Calculated properties

| crystal | space group | functional | bulk modulus [GPa] |
|---|---|---|---|
| Ca2MnGaO5 | Ima2 | r2SCAN+U | 136 |
| ZrFeAl4 | Pmma | r²SCAN | 113 |